compound, space group, theory, result
InGaSe₂, "R3m, rhombohedral", r²SCAN, volume 25.0 Å³/atom
GaNiF₆, "R3̄, rhombohedral", CHGNet 0.3.0 (machine-learned potential), shear modulus (Hill average) 26.33 GPa; Young's modulus (Hill average) 64.96 GPa; elastic constant C11 67.62 GPa; elastic constant C12 11.57 GPa; elastic constant C13 35.78 GPa; elastic constant C33 76.88 GPa